dried amorphous SiO2, with strained, exposed Si and 1.4 free OH per nm², C atom (bonded to 2 H and 2 C; C-C 1.52 to 1.54 Å) of intact adsorbed (benzene)(1,3-cyclohexadiene)ruthenium, coverage 0.69 per nm² | PBEsol ΔSCF on r²SCAN+rVV10 geometries (remark: its lab check passed, but had no case like this; one small patch, and a learned potential made the glass; the surface is metastable, as it has a lower form) | core-level C 1s binding energy (from the vacuum level of the adsorbate-free surface, calibrated to one measured line) 290.86 eV
O-precovered Ru(0001) (0.25 ML, hcp sites, 2×2), C atom (bonded to 3 H and C; one of 2 alike) of intact adsorbed Hf(MeCp)2Me(OMe), coverage 0.57 per nm² | PBEsol ΔSCF on r²SCAN+rVV10 geometries (remark: its lab check passed, but had no case like this; at best metastable, as a reacted form is lower) | core-level C 1s binding energy (from the Fermi level, calibrated to one measured line) 284.39 eV
hydroxylated α-Al2O3(0001), with 15.3 bridging OH per nm², C atom (in a molecule with no bond to the surface; bonded to 2 H, N and C; one of 2 alike) of intact adsorbed SiMe3(NEt2), coverage 0.73 per nm² | r²SCAN ΔSCF on r²SCAN+rVV10 geometries (remark: its lab check passed, but had no case like this) | core-level C 1s binding energy (from the vacuum level of the adsorbate-free surface, calibrated to one measured line) 290.03 eV
Mo(110)-(2×1) with 0.5 ML of O in threefold hollow sites, C atom (bonded to 2 H, N and C; one of 4 alike) of intact adsorbed Hf(NEtMe)4, coverage 0.55 per nm² | PBEsol ΔSCF on r²SCAN+rVV10 geometries (remark: its lab check passed, but had no case like this; at best metastable, as a reacted form is lower) | core-level C 1s binding energy (from the Fermi level, calibrated to one measured line) 284.85 eV
amorphous Si2N2O terminated with 1.7 NH2, 3.4 OH and 3.4 NH per nm², C atom (bonded to 2 H and 2 C; one of 2 alike) of intact adsorbed butanal, coverage 0.85 per nm² | HSE06 ΔSCF on r²SCAN+rVV10 geometries (remark: its lab check passed, but had no case like this; one small patch, and a learned potential made the glass; the surface is metastable, as it has a lower form) | core-level C 1s binding energy (from the vacuum level of the adsorbate-free surface, calibrated to one measured line) 290.11 eV
hydroxylated monoclinic ZrO2(-111), with 4.5 bridging OH per nm², C atom (bonded to 2 H, C and Al; C-C 1.53 Å, C-Al 2.01 Å) of intact adsorbed AlEt3, coverage 0.75 per nm² | r²SCAN ΔSCF on r²SCAN+rVV10 geometries (remark: its lab check passed, but had no case like this; a bond of the surface opens) | core-level C 1s binding energy (from the vacuum level of the adsorbate-free surface, calibrated to one measured line) 287.72 eV
Ir(111), with a quarter layer of O in fcc hollows (2×2), C atom (bonded to 3 F, and to O of the surface) of intact adsorbed CF3, coverage 0.98 per nm² | PBEsol ΔSCF on r²SCAN+rVV10 geometries (remark: its lab check passed, but had no case like this; a bond of the surface opens) | core-level C 1s binding energy (from the Fermi level, calibrated to one measured line) 291.10 eV
anatase TiO2(101) fluorinated to 5.2 terminal and 5.2 bridging F per nm², C atom (bonded to H, O and 2 C) of intact adsorbed iPrOH, coverage 0.86 per nm² | PBEsol ΔSCF on r²SCAN+rVV10 geometries (remark: its lab check passed, but had no case like this) | core-level C 1s binding energy (from the vacuum level of the adsorbate-free surface, calibrated to one measured line) 292.76 eV